Computed values

Formula; Space group; Case; Functional; Result
Al₂BiLaO₆; P4₂/mcm, No. 132; -; GGA-PBEsol; volume 10.7 A^3/atom
ordered Sn₀.₂₅Si₀.₇₅O₂; Cmmm, No. 65; -; PBE0@PBE; "computed largest energy gap near the Fermi level 6.251 eV; computed gap between the highest occupied and lowest unoccupied levels 6.251 eV"
Ga2PAs; Cm; -; PET-OMAD-S (machine-learned potential); formation enthalpy -0.35 eV per atom
chalcopyrite AlCuTe₂(110) surface; -; film thickness 10.8 Å; RPBE; ionization energy 4.96 eV
alpha-Ta2C; P-3m1; (10-10) surface, 8.0 Å film; GGA-PBEsol; specific surface energy 3.93 J m⁻²
ordered Fe₆PtSi₀.₅Ge₀.₅; I4/mmm, No. 139; -; GGA-PBE; magnetic moment 1.82 μB per atom
GaIn₅Te₃Se₃; Cm, No. 8; two-dimensional crystal, 1-layer; vdW-DF-C09; ionization energy 5.55 eV
In3Al2GaN6; Cm; (010) surface, 5.0 Å film; r²SCAN; ionization energy 5.12 eV
CoNiSi2; -; (110) film, about 9 Å thick ({110} on the underlying tetragonal axes), with Cu for the outermost Co; r²SCAN; DOS within ~0.2 eV of E_F 0.281 states/eV per atom
ordered Ge₁.₅Si₁.₅N₄; C2, No. 5; neutral V_Si (site 1 of 2), 28-atom simulation cell; rSCAN; "total magnetization of the cell 4 μB; maximum site-projected spin moment 0.281 μB"
TiSiGe(001) surface; P2/c, No. 13; film thickness 6.0 Å; GGA-PBEsol; specific surface energy 1.91 J m⁻²
wurtzite MgS; P6₃mc, No. 186; neutral V_S, biaxially strained by +1.6% in the (0001) plane, supercell of 36 atoms, sulfur-rich; MACE-MPA-0 (machine-learned potential); formation energy E_f 4.69 eV